Li<sub>7</sub>Mn<sub>4</sub>RhO<sub>12</sub> (C2) by DFT-LDA (remark: doubtful: it includes the strain energy of another functional's geometry) -> formation energy per atom -1.99 eV per atom
V<sub>2</sub>WTiO<sub>8</sub> (Pm) by TPSS (remark: doubtful: it includes the strain energy of another functional's geometry) -> formation energy per atom -2.44 eV per atom
GeTaCSn (P3m1) by DFT (PBE) (remark: doubtful: it includes the strain energy of another functional's geometry) -> formation energy per atom 0.54 eV per atom
YTiSi (P4/nmm) by DFT (r2SCAN) (remark: doubtful: it includes the strain energy of another functional's geometry) -> formation energy per atom -0.72 eV per atom
PdNi3Si4 (R3) by DFT (r2SCAN) (remark: doubtful: it includes the strain energy of another functional's geometry) -> formation energy per atom -0.30 eV per atom
Hf<sub>2</sub>ZrGeO<sub>8</sub> (Cmmm) by r²SCAN+rVV10 (remark: doubtful: it includes the strain energy of another functional's geometry) -> formation energy per atom -3.35 eV per atom
Li2AuF5 (Cmcm) by revPBE+D3(BJ) (remark: doubtful: it includes the strain energy of another functional's geometry) -> formation energy per atom -1.86 eV per atom
SnGe<sub>2</sub>SiO<sub>8</sub> (C2/m) by DFT (r2SCAN) -> formation energy per atom -2.04 eV per atom
WSTe (R3m), ordering with R3m symmetry, 55% of pairs unlike by r²SCAN+rVV10 (remark: doubtful: it includes the strain energy of another functional's geometry) -> formation energy per atom -0.47 eV per atom
tetragonal CeAg₂P₂ (#129) by MACE-MPA-0 (machine-learned potential) -> formation energy per atom -0.37 eV per atom
Cr<sub>8</sub>Ni<sub>12</sub>B<sub>6</sub>Sn<sub>3</sub> (Fm-3m) by DFT (PBE) -> formation energy per atom -0.09 eV per atom
MoReSe<sub>4</sub> (P-6m2) by DFT-LDA (remark: doubtful: it includes the strain energy of another functional's geometry) -> formation energy per atom -0.42 eV per atom